When Pt₂ZrS₂Te₄ in P3m1 (+2.25% (0001) biaxial strain) is calculated with rVV10, the lowest optical phonon at the zone centre (negative if imaginary) is 24.90 cm⁻¹. We ran rVV10 on laitakarite (Bi₄Se₃) in R-3m (+1% (0001) biaxial strain) (remark: without LO-TO splitting) and found that its top optical phonon is 150 cm⁻¹. We ran DFT-PBEsol on NaSbTe₂ in P4mm and found that its volume is 30.6 Å³ per atom. We ran DFT-HSE06 on LaAgF4 in P4/mmm and found that its volume is 16.3 Å³ per atom. When Tl₃Bi₃Se₂STe₃ in Cm is calculated with DFT-PBEsol, the mean distance from the Bi site to its 6 nearest neighbours is 3.025 Å. When CdBeO₂ in I-42d (under 1.5 GPa) is calculated with DFT-PBEsol, the calculated band gap is 1.44 eV. When TiBaLi₂O₄ in I-42m is calculated with PBEsol+DMFT, the largest lasting moment of a d shell in the paramagnet is 0.029 μB and the largest instantaneous moment of a d shell is 1.223 μB. When GaIn₄P₅ in I-4 (-1.5% uniaxial strain parallel to [100]) is calculated with DFT-r2SCAN, the energy relative to the unstrained cell is 1.308 meV/atom and the uniaxial stress, positive in tension is -1.122 GPa. We ran r²SCAN0 on La5YO9 in P31m and found that its calculated band gap is 6.35 eV. We ran optB88-vdW on HfZr4Ga in P4/mmm and found that its density of states within about 0.2 eV of the Fermi level is 1.153 states/eV per atom. We ran DFT-HSE06 on V₂MgO₆ in C2/m ((010) biaxial strain, ε_∥ = -2.4%, ε_⊥ = 0) and found that its calculated smallest direct gap is 4.449 eV. When Ag2ZnSnTe4 in I-4 (+0.75% biaxial strain in the (001) plane) is calculated with PET-OMat-S (machine-learned potential) (remark: without LO-TO splitting), the top optical phonon is 167 cm⁻¹.